Simulation summary

crystal; symmetry; case; theory; remark; result
m-zirconium(IV) oxide; -; Cd substituting for Zr (CdZr), spin magnetic moments of 2 and 1 μB in charge states +2 and +1, respectively; DD-r2SCAN; the same atoms are lower as another defect; "mass-weighted displacement ΔQ between the charge states (+2/+1) 2.86 amu^½ Å; largest displacement of an atom between the charge states (+2/+1) 0.16 Å"
near-interfacial O_i defect in an a-ZrO2/a-Al2O3 stack; -; on the amorphous Al2O3 side of interface 2 at 2.6 Å, 2 Al + 1 O neighbours in the +2 state and 3 Al in the -2 state, Fermi level at the valence-band maximum of amorphous ZrO2, isolated O2 molecules as reservoir; DFT (r2SCAN); "one site in one model; the defect moves or rebonds away from this site; not converged with the cell's size; its depth differs with its charge; not checked against measurements"; formation energy (charge -2) 3.34 eV
reaction HCOOH* → HCO* + OH* on Ir(111) precovered with 1.9 (MeCp) per nm²; -; in-plane cell area 1.61 nm²; RPBE//rev-vdW-DF2; not checked against measurements; reaction energy (each species adsorbed separately) 0.16 eV
aqueous reaction with reactants HF and GeH2F(SiH3) and products GeH2F2 and SiH4; -; undissociated solutes at 1 mol L⁻¹ in pure water, no explicit solvent molecules; r2SCAN-D4/SMD//B3LYP-D4; "checked against only a few measurements; the continuum hydrates HF too weakly"; Gibbs energy of reaction at 25 °C -58.2 kJ/mol
non-polar orthorhombic (Pbcn) Hf0.75Zr0.25O2 with Sc on 12.5% of the cation sites and compensating vacancies on 3.12% of the O sites; -; stress-free, one quasi-random Hf21Zr7Sc4O62 cell; r2SCAN+rVV10; not checked against measurements; energy relative to the polar Pca21 phase 98.1 meV per formula unit
one F atom replacing one O atom in amorphous In-Zn oxide (In:Zn atomic ratio 1:2); -; -; HISS; "a learned potential made the glass; not checked against measurements; a lower hop is often missed; one hop doesn't show how mobile it is"; standard deviation over sites of the lowest single-hop barrier (charge +1, F moves to another place) 0.75 eV
alpha-aluminum(III) oxide; R-3c, No. 167; Zr–Zn complex (ZrAl–ZnAl), charge 0, atom: Zr with 6 O at 2.03 to 2.07 Å, part of the defect; PBEsol ΔSCF on r2SCAN geometries; such values missed their lab check, which had only other elements; core-level Zr 3d binding-energy shift (relative to Zr on Al's site at charge +1) -0.73 eV
rupture of the Si–N bond of Si(NHSiH3)F2-NHSiH3 (a molecular model of silicon nitride) by the HF2⁻ anion together with the NH4⁺ cation in water; -; associative reaction path, 1 M etchant as a preformed complex, 3 added explicit waters; PBE0-D3(BJ)/SMD//B3LYP-D4; "this method missed its lab check; the change with temperature is unreliable; ωB97M-V's Si-N barriers are far below those from measured etch rates"; log10 of the Eyring rate per bond in s⁻¹ (80 °C, 1 mol/L of preassociated etchant) 6.0
niobium subnitride; P-31m, No. 162; Y diffusion by exchange with a vacancy, at a Nb lattice site with a paired Nb vacancy, rich limits bounded by the pure elements or by spontaneously forming vacancies, no competing compounds included; optB86b-vdW on r2SCAN geometries; "the same calculation in r2SCAN missed its lab check; diffusion in real samples may be far faster"; "activation energy of diffusion with equilibrium vacancies (Nb-rich) 6.30 eV; activation energy of diffusion with equilibrium vacancies (N-rich) 4.72 eV"
the second intermediate in the aqueous cleavage of the In-P bond of In(OH)2(H2O)-PH2 (a cluster model of InP) by acetic acid; -; "3 further explicit waters, etchant at 1 mol/L, a path on which the metal first binds the new group; at this point: with the bond whole and a new group other than water on the metal"; ωB97M-V/SMD//B3LYP-D4; -; "In-P Wiberg bond order (bond to the leaving group) 0.94; intrinsic atomic orbital charge on the leaving P -0.24 e"
the reaction TiCl4* → TiCl3* + Cl* on Al-terminated γ-TiAl(110) precovered with 8.8 Cl per nm²; -; 1.37 nm² cell; harmonic transition-state theory on r2SCAN+rVV10//rev-vdW-DF2; "the same calculation in rev-vdW-DF2 missed its lab check on clean surfaces' barriers; the surface itself rearranges; the energy of spin polarization is rev-vdW-DF2's; the layer has a lower arrangement that the search missed; the layer rearranges into a higher form than its reference, and a lower one may exist; the search may have missed a lower arrangement of the layer; may include a further rebuilding of the surface; the layer is metastable; only an estimate, as no saddle converged; the slab's lower magnetic state isn't used; may be too fast, as any rise to the separated fragments isn't counted"; "log10 of the forward rate constant in s⁻¹ (200 °C) -16.5; log10 of the forward rate constant in s⁻¹ (300 °C) -11.7; log10 of the forward rate constant in s⁻¹ (400 °C) -8.3"
wurtzite-structure ZnO with 8.33% cation-site occupancy by aluminum and 4.17% charge-compensating metal-site vacancies; -; zero stress, single Zn42Al4O48 SQS, homogeneous polarization switching via the nonpolar h-BN-like phase; DFT (PBEsol); -; spontaneous polarization (half the charge switched along c) 85.3 μC/cm²